Simulation summary

Pb3ZnS2Se2 in R3m, on the lattice of Pb3CdS2Se2 / HISS / calculated energy gap: 1.4 eV
Cd2Hg4STe5 in P3m1, +1.5% uniaxial strain along [1-100] / DFT-r2SCAN / calculated energy gap: 0.0 eV
Ga$_5$PAs$_3$Sb in R3m, #160 / HISS / calculated energy gap: 0.9 eV
BeMg$_4$S$_3$Te$_2$ in R3m, #160 / DFT-HSE06 / calculated energy gap: 2.0 eV
ordered AgGaSe₀.₅S₀.₅Te in P1, no. 1 / DFT-r2SCAN / calculated energy gap: 0.9 eV
NbZnIn2 in P4/mmm / DFT-HSE06 / calculated energy gap: 0.0 eV
MgAuGaSe$_3$ in Cm, #8 / DFT-HSE06 / calculated energy gap: 0.6 eV
Mg$_5$S$_3$SeTe in Imm2, #44 / DFT (LDA) / calculated energy gap: 1.7 eV
Be$_2$CdZn$_2$S$_5$ in R3m, #160, under 4 GPa / DFT-HSE06 / calculated energy gap: 3.3 eV
SiGe in P-6m2, +0.5% biaxial strain in the (0001) plane / DFT (LDA) / calculated energy gap: 0.3 eV [experiment: Si0.5Ge0.5 (alloy, amorphous): optical gap = 1.45 eV (film, hydrogenated a-Si,Ge:H, about 50 at.% Ge, glow discharge, Tauc plot)]
WCu2Ni in Pmmm, on the lattice of WPt2Ni / DFT-HSE06 / calculated energy gap: 0.0 eV
Ba2NiZnAs2 in P-6m2 / DFT-PBEsol / calculated energy gap: 0.0 eV
Pb$_2$Sn$_2$HgSe$_5$ in Cm, #8, constrained to the Pb$_2$Sn$_2$HgS$_5$ lattice / DFT-HSE06 / calculated energy gap: 0.4 eV
Eu$_2$PdCuP$_2$ in P-6m2, #187, constrained to the Ca$_2$PdCuP$_2$ lattice / PBEsol+SOC / calculated energy gap: 0.0 eV
BSe in Fmm2, #42 / DD-RSH-CAM / calculated energy gap: 3.2 eV
h-BN in P63/mmc, +2.4% uniaxial strain along [1-100] / DFT-HSE06 / calculated energy gap: 5.3 eV [experiment: unstrained BN (hexagonal (α-BN), P63/mmc): band gap = 6.0 eV (approximate)]